Q: What does DFT-r2SCAN give for C on O's site in alpha-quartz SiO2 (P3221) (net spin 0 μB at charge +2 and 1 μB at charge +1) (remark: one charge is never the lowest (negative U); such energies were too low in their lab check)?
A: The vertical optical emission energy, conduction band to defect, charge +2 before capture is 3.77 eV and the vertical optical ionization energy, hole to the valence band, initial charge state +2 is 2.84 eV.

Q: What does DD-r2SCAN give for Au on Hf's site in monoclinic HfO2 (P21/c) (net spin 0 μB at charge -3 and 1 μB at charge -4) (remark: it has rearranged away from the named sites; one charge is never the lowest (negative U); the host also self-traps holes; such values missed their lab check)?
A: The vertical emission energy for radiative capture of a hole by the defect in charge state -4 is 3.90 eV.

Q: What does DFT-r2SCAN give for a Sb-for-Al substitution in corundum (aluminum oxide) (overall spin moment 1 μB when the defect charge is +1, 0 μB when it is 0) (remark: one charge is never the lowest (negative U); such energies were too low in their lab check)?
A: The vertical optical emission energy, conduction band to defect, charge +1 before capture is 2.33 eV, the vertical photoionization energy for electron emission from charge state 0 is 5.20 eV, the vertical emission energy for radiative capture of a hole by the defect in charge state 0 is 1.95 eV and the vertical optical ionization energy, hole to the valence band, initial charge state +1 is 4.82 eV.

Task: estimate the DFT-HSE06 result for H at an interstitial site in diamond (carbon) (overall spin moment 0 μB when the defect charge is +1, 1 μB when it is 0) (remark: such energies were too low in their lab check).
Answer: vertical optical emission energy, conduction band to defect, charge +1 before capture 2.54 eV, vertical photoionization energy for electron emission from charge state 0 4.00 eV, vertical emission energy for radiative capture of a hole by the defect in charge state 0 1.30 eV and vertical optical ionization energy, hole to the valence band, initial charge state +1 2.76 eV

Q: What does DD-r2SCAN give for a Li-for-Ga substitution in beta-gallium(III) oxide (Ga site with 6 O ligands, mean bond length 2.00 Å, net spin moment 1 μB when the charge is -1 and 0 μB when it is -2, metastable geometry at charge -1) (remark: the host also self-traps holes; such values missed their lab check)?
A: The vertical emission energy for radiative capture of a hole by the defect in charge state -2 is 1.00 eV and the vertical optical ionization energy, hole to the valence band, initial charge state -1 is 3.49 eV.

Task: estimate the DFT-HSE06 result for a Mg-for-Si substitution neighboring a missing N atom in β-silicon nitride (on N bonded to 3 Si at 1.73 Å on average, magnetization 1 μB per cell at charge 0 and 0 μB per cell at charge -1) (remark: one charge is never the lowest (negative U); such energies were too low in their lab check).
Answer: vertical optical emission energy, conduction band to defect, charge 0 before capture 3.21 eV and vertical optical ionization energy, hole to the valence band, initial charge state 0 2.55 eV

Q: What does DFT-r2SCAN give for interstitial W in 4H-SiC (P63mc) (net spin 1 μB at charge +3 and 0 μB at charge +2) (remark: such energies were too low in their lab check)?
A: The vertical optical emission energy, conduction band to defect, charge +3 before capture is 1.99 eV and the vertical optical ionization energy, hole to the valence band, initial charge state +3 is 0.62 eV.

Q: What does DFT-HSE06 give for Rh at an interstitial site in diamond cubic silicon (overall spin moment 1 μB when the defect charge is 0, 0 μB when it is -1) (remark: such energies were too low in their lab check)?
A: The vertical optical emission energy, conduction band to defect, charge 0 before capture is 0.48 eV, the vertical photoionization energy for electron emission from charge state -1 is 0.79 eV, the vertical emission energy for radiative capture of a hole by the defect in charge state -1 is 0.35 eV and the vertical optical ionization energy, hole to the valence band, initial charge state 0 is 0.66 eV.

Task: estimate the DFT-HSE06 result for a Be-for-Al substitution neighboring a missing Al atom in wurtzite aluminum nitride (overall spin moment 2 μB when the defect charge is +2, 1 μB when it is +1) (remark: the same atoms are lower as another defect; such energies were too low in their lab check).
Answer: vertical optical emission energy, conduction band to defect, charge +2 before capture 4.06 eV, vertical photoionization energy for electron emission from charge state +1 5.52 eV, vertical emission energy for radiative capture of a hole by the defect in charge state +1 0.08 eV and vertical optical ionization energy, hole to the valence band, initial charge state +2 1.53 eV

Task: estimate the HISS result for a missing Ga atom in IGZO (P2/m, no. 10) (cation-ordered structure, total magnetic moment 1 μB for q = -2 and 0 μB for q = -3) (remark: one charge is never the lowest (negative U); the same atoms are lower as another defect; such values missed their lab check).
Answer: vertical optical emission energy, conduction band to defect, charge -2 before capture 0.34 eV, vertical photoionization energy for electron emission from charge state -3 3.11 eV, vertical emission energy for radiative capture of a hole by the defect in charge state -3 0.93 eV and vertical optical ionization energy, hole to the valence band, initial charge state -2 3.70 eV

Q: What does DD-r2SCAN give for an Os-for-Zr substitution in monoclinic zirconium dioxide (net magnetization 1 μB (q = -3), 0 μB (q = -4), metastable geometry for q = -3) (remark: one charge is never the lowest (negative U); the host also self-traps holes; such values missed their lab check)?
A: The vertical emission energy for radiative capture of a hole by the defect in charge state -4 is 3.67 eV and the vertical optical ionization energy, hole to the valence band, initial charge state -3 is 5.51 eV.

Q: What does HISS give for a Co-for-Hf substitution in ordered Hf$_{0.5}$Zr$_{0.5}$O$_2$ (Pc, no. 7) (overall spin moment 5 μB when the defect charge is 0, 4 μB when it is -1) (remark: the same atoms are lower as another defect; such values missed their lab check)?
A: The vertical optical emission energy, conduction band to defect, charge 0 before capture is 3.57 eV and the vertical photoionization energy for electron emission from charge state -1 is 6.29 eV.